Computed values

## AgCu (#191)
PET-OMat-S (machine-learned potential) results
Hill shear modulus: 28.15 GPa
isotropic Young's modulus in the Voigt–Reuss–Hill (VRH) scheme: 76.32 GPa
C11: 139.9 GPa
C12: 80.86 GPa
C13: 53.00 GPa
C33: 142.0 GPa